First-principles data

Compound, Symmetry, System, Method, Result
Y3InO, No. 194, "neutral interstitial H atom (H_i), 30-atom cell, from the pure elements", DFT (PBEsol), defect formation enthalpy ΔHf -0.88 eV
YB4, P4/mbm, "O substituting for B (site 1 of 3), 1 in 32", DFT (PBEsol), density of electronic states g(E) within roughly 0.4 eV on either side of the Fermi level 0.159 states/eV per atom